Computed values

We ran DFT (r2SCAN) on MnP-type nickel monosilicide(012) [Pnma] (NM calculation) and found that its E_surf is 1.81 J m-2.

We ran r2SCAN+rVV10 on Bi3S5 [R-3m] (remark: the magnetic order is undecided) and found that its net spin moment is 0.06 μB per atom.

We ran r2SCAN+U on Zn2GaMoO5 [R3m] and found that its modulus of rigidity is 52 GPa and its tensile modulus is 142 GPa.

When YFeGeH [P4/nmm] is calculated with DFT-PBEsol, the density is 6.60 g/cm^3, the formation energy with respect to competing phases is -34 meV atom⁻¹ and the DOS at EF is 0.21 per eV per atom.

We ran r2SCAN+U on Ga3MoO6 [Cm] and found that its formation enthalpy is -2.11 eV atom⁻¹.

When LuMgHf2O5N [P21] is calculated with r2SCANh, the net spin moment is 0.00 μB per atom.

When vanadium(II) sulfide [Pmmn] is calculated with DFT (r2SCAN), the modulus of rigidity is 62 GPa and the tensile modulus is 151 GPa.

When In4B [C2/m] is calculated with DFT (r2SCAN), the density is 6.86 g/cm^3, the atomization energy per atom is 3.09 eV atom⁻¹ and the DOS at EF is 0.35 per eV per atom.